We ran PBEsol on r2SCAN+rVV10 geometries on a short-circuited SrMoO3(001)/wurtzite AlN(0001)/SrMoO3(001) capacitor with SrO-terminated electrodes (8 cation planes thick, cubic perovskite SrMoO3 strained to fit the film, single domain) (remark: not checked against measurements; an electrode reconstructed; an interface reacted; sensitive to spin) and found that its out-of-plane electric field Ez inside the film (negative if antiparallel to P) is -18.7 MV/cm.
When a surface O atom (bonded to 2 Hf, and to Hf of the adsorbate; 0.2 Å below the adsorbate-free surface's top heavy atom) beside the adsorbed product of the step O-Hf(NEtMe)3* + H2O → O-Hf(NEtMe)2(OH)* + HNEtMe (earlier: Hf(NEtMe)4 binds at O-H and loses NEtMe as HNEtMe) on OH-terminated m-HfO2(001) (7.6 bridging OH nm⁻²) (surface concentration Γ = 0.95 nm⁻²) is calculated with r2SCAN on r2SCAN+rVV10 geometries (remark: the product may have lower forms), the Bader charge on O in the ground state is -1.30 e and the final-state partial charge on O from Bader analysis, including the charge of the core hole is -0.79 e.
When a surface Al atom (bonded to 6 Al, and to N of the adsorbate; 0.7 Å above the adsorbate-free surface's top heavy atom) beside intact adsorbed SiMe3(NMe2) on adsorbate-free Al (111) facet (surface concentration Γ = 0.91 nm⁻²) is calculated with r2SCAN ΔSCF on r2SCAN+rVV10 geometries (remark: its lab check passed, but had no case like this), the Fermi-referenced Al 2p3/2 XPS binding energy calibrated to a single measured peak is 73.13 eV, the Al 2p3/2 BE shift from the substrate signal is 0.48 eV, the initial-state contribution to the Al 2p3/2 core-level shift relative to the substrate peak is 0.58 eV and the final-state contribution to the Al 2p3/2 core-level shift relative to the substrate peak is -0.10 eV.
We ran r2SCAN-D4//ωB97X-D3(BJ) on gaseous VMe3 (name: trimethylvanadium) (remark: not checked against measurements) and found that its ionization energy without geometry relaxation is 7.65 eV, its adiabatic ionization energy (rearranged cation) is 6.73 eV, its electron affinity at the fixed neutral geometry is 0.72 eV, its adiabatic electron affinity is 0.99 eV and its vertical detachment energy of the anion is 1.20 eV.
We ran rev-vdW-DF2//r2SCAN+rVV10 on the etch step (*O)2Si(OH)2 + H2O(g) → (*O)Si(OH)3 + *OH (H2O breaking the Si-O back bond; once the site has reacted with 1 H2O) on amorphous SiO2 with 4.1 OH per nm² (at the Si that starts bonded to O at 1.62, O at 1.63, O at 1.63 and O at 1.64 Å, whose 1.63 Å bond breaks, 1.45 nm² cell) (remark: not checked against measurements; one patch of a glass that a learned potential made; one site of one small amorphous model; the surface is metastable, as it has a lower form) and found that its adsorption energy E_ads before reaction (negative = exothermic) is -0.74 eV, its E_rxn (product minus isolated reactants) is -0.41 eV and its net energy change from non-interacting reactants to product at the preferred site among those tested is -0.55 eV.
When an O atom (in CO; bonded to C) of the adsorbed product of the step Ru(dmbd)(CO)3 → Ru(dmbd)(CO)2* + CO* (dmbd = 2,3-dimethylbutadiene) on adsorbate-free Ru (0001) facet (surface concentration Γ = 0.99 nm⁻²) is calculated with RPBE ΔSCF on r2SCAN+rVV10 geometries (remark: not checked against measurements; the product may have lower forms), the O 1s core-electron binding energy shift (ΔCEBE) relative to O attached to C in an isolated Ru(dmbd)(CO)3 molecule, after adding the adsorbate-free slab's work function is -3.83 eV.
We ran HSE06-D3(BJ)//r2SCAN+rVV10 on the reaction Si3H8(g) + H* → SiH3* + Si2H6(g) (exchange with a surface group; the molecule's Si atom gives one of its own H atoms to the leaving group, and takes the surface's) at a surface Si atom on Si(001)-(2×1):H at an in-plane strain of +3.0% (2.51 nm² supercell) (remark: not checked against measurements) and found that its E_ads before reaction (negative = bound) is -0.68 eV, its E(separated products) − E(separated reactants) is -0.32 eV, its reaction energy ΔE, separated reactants → adsorbed products (before desorption) is -0.69 eV and its desorption energy of the gaseous product is 0.37 eV.
We ran DD-PBE0 on r2SCAN+rVV10 geometries on perovskite SrHfO3 with 2 Ga for Hf and 1 O vacancy in 8 formula units (lowest arrangement found, stress-free, space group Amm2) (remark: not checked against measurements) and found that its computed band gap is 5.19 eV.
When the gas-phase dissociative ionization e⁻ + ZrCl(OH) → Zr(OH)⁺ + Cl + 2 e⁻ is calculated with B2GP-PLYP-D3(BJ)//ωB97X-D3(BJ) (remark: not checked against measurements; a ground state's spin is unsure), the 0 K thermochemical threshold energy is 11.37 eV.
When a C atom (bonded to 3 H and C; one of 4 alike) of intact adsorbed Si(OEt)4 on adsorbate-free Mo (110) facet (surface concentration Γ = 0.89 nm⁻²) is calculated with r2SCAN ΔSCF on r2SCAN+rVV10 geometries (remark: not checked against measurements; partly dissociated, with a bond stretched by over 18%; the hole is probably overscreened in this small cell; a charge-transfer final state, so the main line may lie higher), the core-level C 1s binding-energy shift (relative to C bonded to 3 H and C in gaseous Si(OEt)4, after adding the adsorbate-free surface's work function) is -0.08 eV and the final-state (screening) part of the C 1s shift (relative to C bonded to 3 H and C in gaseous Si(OEt)4, after adding the adsorbate-free surface's work function) is -1.51 eV.
We ran ωB97X-D3(BJ) on gaseous AlCl2(OiPr)⁺ (doublet, cation of: dichloro(isopropoxo)aluminium) and found that its Al Hirshfeld charge is 0.67 e, its Hirshfeld charge on each Cl atom is -0.09 e, its Hirshfeld charge q(OiPr) is 0.53 e, its Hirshfeld Nα − Nβ for the Al atom is 0.02, its Hirshfeld ρs per Cl atom is 0.01 and its isopropoxide Hirshfeld spin population is 0.96.
We ran optB88-vdW//rev-vdW-DF2 on hydrogen transfer from adsorbed CH2NH to the Si-terminated HfSi(210) surface (b < c < a setting) to form adsorbed CHNH (remark: not checked against measurements) and found that its reaction energy E_rxn, non-interacting separate adsorbates is 0.24 eV.